Computed values

With r2SCAN+D3(BJ)-ATM, we obtain for a Se substitutional on P (Se_P) in rhombohedral Rh4SiP (R-3m) (on 1 of 4 sublattice sites) a density of states N(E) averaged over approximately EF ± 0.4 eV of 0.458 states/eV per atom.
With HSE06, we obtain for the neutral Nb vacancy (V_Nb) (next to 1 Ge, 7 Mo and 6 Nb) in monoclinic Nb6Mo5Ge (C2/m) (cell size N_atoms = 24) a density of states N(E) averaged over approximately EF ± 0.4 eV of 0.597 states/eV per atom.
With HSE06, we obtain for the neutral N vacancy (V_N) (site 2 of 2) in monoclinic In6N2P3Sb (Pm) (cell size N_atoms = 24) a density of states N(E) averaged over approximately EF ± 0.4 eV of 0.144 states/eV per atom.
Calculations on monoclinic Sc5O2 (C2/c) with LDA yield a density of states N(E) averaged over approximately EF ± 0.4 eV of 1.094 states/eV per atom.
Calculations on a C substitutional on N (C_N) (site 4 of 4) in tetragonal Ti5Ta3N4 (P4mm) (on 1 of 16 sublattice sites) with PBEsol (remark: doubtful: the cells may differ in a second way, such as a distortion that only some of them made, so their differences needn't come from the stated change) yield a density of states N(E) averaged over approximately EF ± 0.4 eV of 0.567 states/eV per atom.
Calculations on a Be substitutional on Ir (Be_Ir) in L10 NbIr (on 1 of 16 sublattice sites) with r2SCAN yield a density of states N(E) averaged over approximately EF ± 0.4 eV of 0.745 states/eV per atom.
Calculations on neutral antisite Cr on the Cu sublattice (Cr_Cu) in rhombohedral Cu2Cr3AsS8 (R-3m) (cell size N_atoms = 28) with r2SCAN yield a density of states N(E) averaged over approximately EF ± 0.4 eV of 0.272 states/eV per atom, a spin polarization near EF of 50.77 %, a total spin moment per cell of 19.52 Bohr magnetons and a maximum local spin moment of 2.998 Bohr magnetons.
With PBEsol, we obtain for a P substitutional on As (P_As) (8-fold site) in tetragonal CaRh4As3 (P4/mmm) (on 1 of 12 sublattice sites) a density of states N(E) averaged over approximately EF ± 0.4 eV of 0.448 states/eV per atom.
With PBEsol, we obtain for an Au substitutional on Pt (Au_Pt) in orthorhombic VRuFePt (Pmmm) (on 1 of 8 sublattice sites) (remark: doubtful) a density of states N(E) averaged over approximately EF ± 0.4 eV of 0.875 states/eV per atom, a spin polarization near EF of -19.85 %, a total spin moment per cell of 11.91 Bohr magnetons and a maximum local spin moment of 2.018 Bohr magnetons.
Calculations on neutral antisite Fe on the Zn sublattice (Fe_Zn) in cubic WFe4Zn (F-43m) (cell size N_atoms = 24) with HSE06 yield a density of states N(E) averaged over approximately EF ± 0.4 eV of 0.396 states/eV per atom, a spin polarization near EF of 12.66 %, a total spin moment per cell of 39.18 Bohr magnetons and a maximum local spin moment of 3.327 Bohr magnetons.
With r2SCAN, we obtain for a neutral Rh-on-Ge antisite in Sr2RuRhGe2 (P-4m2) (24-atom cell) a density of states N(E) averaged over approximately EF ± 0.4 eV of 0.492 states/eV per atom.
Calculations on a Gd substitutional on Pa (Gd_Pa) in cubic PaO2 (protactinium dioxide) (Fm-3m) (on 1 of 8 sublattice sites) with LDA+U yield a density of states N(E) averaged over approximately EF ± 0.4 eV of 1.004 states/eV per atom, a spin polarization near EF of -1.37 %, a total spin moment per cell of 6.888 Bohr magnetons and a maximum local spin moment of 6.860 Bohr magnetons.